Computed values

compound; space group; system; measured; functional; remark; result
ZrNbSn2Te4Se4; Pm, #6; -; -; BEEF-vdW; doubtful: it includes the strain energy of another functional's geometry; mixing energy relative to ZrNbSn2Te8 and ZrNbSn2Se8 in the Pm structure -4.218 meV atom⁻¹
Hf3Si3N8; C2, #5; neutral V_Si (site 2 of 2), 28-atom cell; -; PBEsol; doubtful: the cell isn't fully relaxed; "total spin magnetic moment of the cell 0.204 μ_B; largest atomic spin magnetic moment 0.027 μ_B"
Hf4AlP; I422; -; -; HSE06; doubtful: it includes the strain energy of another functional's geometry; E_f -0.77 eV per atom
BaI2O6(110) surface; C2/c, #15; 12.3 Å film; -; HSE06; -; IP 7.39 eV
MnGaSi; I4/mmm, #139; -; -; r2SCAN+rVV10; -; density of electronic states g(E) within roughly 0.4 eV on either side of the Fermi level 0.517 states/eV per atom
VAu3(0001) surface; P63/mmc, #194; 9.2 Å film; -; PBEsol; not the ground state; work function φ 4.86 eV
ordered Hg0.25Zn0.75Se0.75Te0.25; P3m1, #156; neutral V_Te, 32-atom cell, from the pure elements; -; PBEsol; -; ΔEf 0.19 eV
IrRh2Ni2Al5; R3m, #160; -; -; N12; -; density of electronic states g(E) within roughly 0.2 eV on either side of the Fermi level 0.425 states/eV per atom
SrPd2GeP; I4mm; neutral P-on-Pd antisite, 25-atom cell; -; r2SCAN+SOC; -; density of electronic states g(E) within roughly 0.4 eV on either side of the Fermi level 0.384 states/eV per atom
SrCuAs; -; slab cut parallel to the (11-20) plane, about 8 Å thick (on the ordered crystal's own axes); -; HISS; doubtful: this k-mesh is coarse for a metal; conduction band minimum below the vacuum level 2.62 eV
Rb2WBr6; Fm-3m, #225; -; formation enthalpy -1106 kJ/mol (single crystal, 298 K); r²SCAN; -; E_f -1.31 eV per atom
Sc2Ti2Sn2O; I4/mmm, #139; -; -; LDA; doubtful: it includes the strain energy of another functional's geometry; E_f -1.34 eV per atom
CaSnO3(100) surface; Pnma, #62; 11.4 Å film; -; r²SCAN; -; conduction band minimum below the vacuum level 4.33 eV
Al4GaN3As2; P1, #1; -; -; PET-OMat-S+D3(BJ) (machine-learned potential); -; bulk modulus B0 123 GPa
Mg3PtAu2(110) surface; P4/mmm, #123; 6.7 Å film; -; PBEsol; -; density of electronic states g(E) within roughly 0.2 eV on either side of the Fermi level 0.329 states/eV per atom
CoNi5(100) surface; Cmmm, #65; 10.4 Å film; -; HSEsol; doubtful: it includes the strain energy of another functional's geometry; surface energy σ 2.35 J m-2
CaVO3; -; slab cut parallel to the (100) plane, about 8 Å thick, with S for the outermost O; -; HSE12s; -; computed E_gap 0.00 eV
Ge2Mg2Se3Te; Cm; -; -; HSE06+BSE; -; median ħω of optical transitions 3.116 eV
Pt2NiCu5; P-4m2; Mn substituting for Cu (site 3 of 6), 10% Mn; -; vdW-DF2; -; "density of electronic states g(E) within roughly 0.4 eV on either side of the Fermi level 0.678 states/eV per atom; spin polarisation near the Fermi level -6.08 %; total spin magnetic moment of the cell 4.593 μ_B; largest atomic spin magnetic moment 3.569 μ_B"
ThCd2(11-20) surface; P6/mmm, #191; 10.0 Å film; -; PBEsol; -; surface energy σ 1.09 J m-2
HfS2; -; Nb_Hf in a sheet, 1 in 16; -; HSE06; doubtful; IP 6.15 eV
tetragonal double perovskite Sr2ZnWO6(100) surface; -; 11.1 Å film; -; HSE06; -; conduction band minimum below the vacuum level 2.52 eV
Au2Ag3; -; (100) film, about 10 Å thick, with Cu for the outermost Ag; -; HSEsol; doubtful; work function φ 4.84 eV
TaSi2; P3112, #151; Sc_Ta, 1 in 9; -; HISS+SOC; -; density of electronic states g(E) within roughly 0.4 eV on either side of the Fermi level 0.209 states/eV per atom